Computed values

Crystal & Space group & System & Method & Remark & Result \\
\hline
bare buckled-dimer Si(100)-p(2×2) + F (3.4 nm⁻²) & - & recoil ejection of F from the surface, outermost F coordinated to 1 Si of the surface, kicked straight out along the normal, lateral cell area 1.18 nm², 0 K & HSE06 on r2SCAN geometries & the same calculation in r2SCAN missed its lab check on differences between elements' cohesive energies & energy cost of removing a neutral fluorine atom with all atomic positions fixed 5.65 eV \\
binding of the C6H4N3⁻ anion to [Hg(H2O)6]²⁺ yielding [Hg(C6H5N3)(OH)(H2O)2]⁺ + 3 H2O in water & - & ligand, in any protonation state: benzotriazole & LC-ωPBE-D3(BJ)/SMD//B3LYP-D4 with no outer waters & the same calculation in ωB97M-V/SMD missed its lab check; the method's mean absolute error on like measurements is 8.8 log units & log K for binding at 25 °C 21.6 \\
gaseous Mo(MeCp)(NO) & - & name: (methylcyclopentadienyl)(nitrosyl)molybdenum & ωB97X-D3(BJ) & a ground state's spin is unsure & shortest Mo–C bond length (central atom to ligand) 2.279 Å; longest centre–ligand distance r_max(Mo–C) 2.405 Å; Mo–N distance 1.771 Å; MeCp-Mo-N angle 132 degrees \\
a-InGaZnO4 cooled at a rate of 270 × 10¹² K/s & - & O atom (bonded to 2 Ga and 2 Zn at 1.88 to 2.43 Å), pristine, quenched model 4 & HSE06 on r2SCAN geometries & such values missed their lab check; a learned potential made the glass & ¹⁷O quadrupole coupling constant (C_Q) 4.71 MHz \\
wurtzite Al0.67Sc0.33N with substitutional Be (4.17% of cations) and substitutional O (4.17% of anions) & - & fully relaxed, single Al30Sc16Be2N46O2 SQS & r2SCAN+rVV10 & - & effective CN of N 3.7; mean interatomic distance from N to its bonded neighbors 1.931 Å; effective CN of O 3.1; mean interatomic distance from O to its bonded neighbors 1.926 Å \\
zinc blende GaP & - & As_P defect, neutral point defects, number density 1·10²⁰ cm⁻³ & r2SCAN + T-matrix and Boltzmann transport & this method missed its lab check & average phonon-defect scattering rate at 0.5 THz 0.0038 ns⁻¹; average phonon-defect scattering rate at 1 THz 0.072 ns⁻¹; average phonon-defect scattering rate at 1.5 THz 0.51 ns⁻¹; average phonon-defect scattering rate at 2 THz 3.3 ns⁻¹; average phonon-defect scattering rate at 3 THz 28 ns⁻¹ \\
adatom of Se on the Se face on free-standing monolayer MoSSe (Janus 2H) & - & - & r2SCAN+rVV10 & such values missed their lab check & acceptor ionization energy (1-/0) 1.97 eV; (1-/0) charge transition level below the CBM -0.30 eV; vacuum-aligned ε(0/-1) -3.91 eV \\
Ta_3 on single-layer MoS2 & - & most stable three-dimensional or standing geometry & r2SCAN+rVV10 & - & minimum Ta-Ta interatomic distance in the cluster 2.56 Å; nearest-neighbor distance to a surface S atom 2.30 Å; net Bader charge of the cluster 1.86 e; net spin magnetization of the cluster by Hirshfeld partitioning 1.0 μB; adhesion energy relative to the free cluster frozen in its supported geometry (positive = bound) 4.82 eV \\
gaseous SrMe2 & - & name: dimethylstrontium & ωB97M-V without VV10//ωB97X-D3(BJ) & not checked against measurements & mean static electronic polarisability 11.0 Å³ \\
P21/c-phase HfO2 doped with tin (6.25% of cations) and containing uncompensated oxygen vacancies (3.12% of oxygen sites) & - & fully relaxed, single Hf30Sn2O62 SQS & r2SCAN+rVV10 & not checked against measurements & polycrystalline bulk modulus in the Hill approximation 179 GPa; shear modulus (Voigt–Reuss–Hill average) 96 GPa \\
CH3C(CH)CH/Mo(321) & - & - & rev-vdW-DF2 & - & shortest interfacial C–Mo bond, adsorbate C to surface Mo 2.21 Å; max. C-H bond length (adsorbate) 1.10 Å; d_max(C-C) within the adsorbate 1.51 Å \\
the gas-phase ion-pair formation e⁻ + GeHBr2 → GeHBr⁺ + Br⁻ + e⁻ & - & - & ωB97M-V//ωB97X-D3(BJ) & not checked against measurements & thermochemical reaction threshold ΔE(0 K) 7.87 eV \\
rupture of the Si–N linkage upon HF2⁻ attack on Si(NH2)F2–N(SiH3)2 (a molecular model of silicon nitride) in aqueous media & - & 1 M etchant, 3 more waters treated explicitly, associative channel & PBE0-D3(BJ)/SMD//B3LYP-D4 & this method missed its lab check & G_rel of the 3rd intermediate (adduct, T = 25 °C, zero at isolated reactants) -30.8 kJ mol⁻¹; G(TS4) − G(separated reactants) for H transfer at 25 °C 1.1 kJ mol⁻¹; G(INT4, adduct) − G(separated reactants) at 25 °C -34.5 kJ mol⁻¹; free energy at 25 °C of the 5th transition state, with 2 H transfers, taking the separated reactants as zero -5.2 kJ mol⁻¹; Gibbs free energy of the fifth intermediate (adduct) relative to the separated reactants at 25 °C -26.9 kJ mol⁻¹; relative free energy of TS6 (Si-N scission, 25 °C, isolated reactants = 0) -13.3 kJ mol⁻¹ \\
Σ31 (651)[-111] symmetric tilt grain boundary in fcc Rh & - & - & DFT-r2SCAN & - & minimum Rh-Rh distance 2.44 Å \\
(101) surface of α-cristobalite SiO2 with a single-silanol density of 4.9 nm⁻² & - & surface O atom (bonded to H and Si, and to Zr of the adsorbate; level with the adsorbate-free surface's top heavy atom) beside the adsorbed product of the step Zr-O-H* + Hf(NMe2)4 → Zr-O-Hf(NMe2)3* + HNMe2 (earlier: ZrCl4 binds at O-H and loses Cl as HCl, then H2O replaces the grafted group's Cl with OH, releasing HCl (three times)), adsorbed at a surface density of 0.61 × 10¹⁴ per cm² & r2SCAN ΔSCF on r2SCAN+rVV10 geometries & its lab check passed, but had no case like this; the product may have lower forms & O 1s binding energy (referenced to the vacuum level of the adsorbate-free surface, calibrated to one measured line) 539.38 eV; ΔBE(O 1s) vs. the substrate peak 1.41 eV; O 1s initial-state shift vs. the substrate line 1.26 eV; screening component of the substrate-referenced oxygen 1s binding-energy shift 0.15 eV \\
the reaction CH2CCHC* + O* → CHCCHC* + OH* on Ir(111) & - & - & harmonic transition-state theory on rev-vdW-DF2 & this method missed its lab check on barriers; a much lower path may exist & log10 of the forward rate constant in s⁻¹ at 200 °C, per site at unit coverages -1.8; log10 of the forward rate constant in s⁻¹ at 300 °C, per site at unit coverages 0.9; log10 of the forward rate constant in s⁻¹ at 400 °C, per site at unit coverages 2.7; log10 of the reverse reaction rate per site in s⁻¹ at unit coverages and 300 °C 4.2 \\
Hf0.5Zr0.5O2:(Al,W) in the polar Pca2₁ phase, on 6.25% and 3.12% of cation sites respectively & - & mechanically free, single Zr15Hf14Al2WO64 SQS, monodomain, long axis as 1, polarization as 3, sign of P taken from the fluorite reference & DFT-HSE06 & not checked against measurements & C44 81 GPa; C55 45 GPa; C66 97 GPa \\
CH3C(C)NC adsorbed on Al/Co-terminated CoAl(110) & - & - & rev-vdW-DF2 & this method missed its lab check; the program warned about an electronic state & E_form (ref. CH4(g), NH3(g), H2(g)) 4.57 eV \\
the gas-phase reaction BiH3 + NH3 → BiH2(NH2) + H2 & - & - & PBE0-D3(BJ) & - & magnitude of the imaginary vibrational frequency at the first-order saddle point 1395 cm^-1; transition-state N-H bond length (bond being broken) 1.215 Å; transition-state Bi-H bond length (bond being broken) 2.393 Å; length of the incipient H-H bond at the saddle point 1.128 Å; transition-state Bi-N bond length (bond being formed) 2.276 Å \\
NiAl & Pm-3m, #221 & relaxed [100] tensile loading at a fixed hydrostatic pressure of 8 GPa, with the pressurized crystal as the stress and strain reference & RPBE & - & Cauchy stress at 15% tensile strain 8.85 GPa; Cauchy stress at 17.5% tensile strain 10.1 GPa; Cauchy stress at 20% tensile strain 11.2 GPa; Cauchy stress at 22.5% tensile strain 12.4 GPa; Cauchy stress at 25% tensile strain 14.3 GPa; Cauchy stress at 27.5% tensile strain 16.6 GPa \\
Si0.5Ge0.5(100)-(2×1):H (1 H per dimer atom) & - & reaction PH3 → PH2* + H* (opening one of the surface's Si-Ge bonds), in-plane cell area 1.22 nm² & HSE06-D3(BJ)//r2SCAN+rVV10 & r2SCAN+rVV10 missed its lab check on barriers; one random arrangement of the alloy & activation barrier relative to the adsorbed state 1.57 eV; transition-state energy referenced to the reactants at infinite separation 1.24 eV \\
cyclo[CCCH2CH2CHCHCH2CH]* on Ru(0001) & - & - & RPBE//rev-vdW-DF2 & the same calculation in rev-vdW-DF2 missed its lab check & ΔEf [CH4(g)/H2(g) reference] 9.57 eV \\
O interstitial in amorphous In-Ga-Zn-O (In:Ga:Zn = 2:1:2) & - & at a site where it rests at charge 0 as a peroxide ion, with O bonded to Ga at 1.88 Å, Zn at 2.01 Å, and O bonded to In at 2.12 Å, Zn at 2.16 Å, In at 2.50 Å & DFT-HSE06 & a learned potential made the glass; not checked against measurements, and a related check on crystals missed; the RPA puts such levels lower in energy; one site in one model & (2-/0) charge transition level below the CBM 0.82 eV \\
SiH2Cl2 adsorbed on Co/Si-terminated CoSi(100) & - & - & rev-vdW-DF2 & some starts fell apart, so it may be short-lived & change in zero-point vibrational energy (ZPVE) upon adsorption -0.01 eV; net atoms-in-molecules (AIM) charge of the adsorbate -0.24 e; work function change upon adsorption at one adsorbate per 1.17 nm² 0.33 eV; highest harmonic vibrational frequency of the adsorbate 2144 cm^-1 \\